{"formula": "F1 Mn1 P1 Ra1", "sg": "P4/nmm", "xc": "HSE06 with independent particles", "independent-particle optical dielectric constant from the HSE06 band structure": 5.93, "α at 248 nm based on the HSE06 electronic structure [per μm]": 74.44}
{"formula": "Ga2 Sn1 Te1", "sg": "I-42d", "xc": "HSE06 with independent particles", "independent-particle optical dielectric constant from the HSE06 band structure": 12.79, "α at 193 nm based on the HSE06 electronic structure [per μm]": 155.38}
{"formula": "Am1 O6 Sr2 Zr1", "sg": "P4/mmm", "xc": "HSE06 with independent particles", "independent-particle optical dielectric constant from the HSE06 band structure": 3.92, "α at 193 nm based on the HSE06 electronic structure [per μm]": 34.75}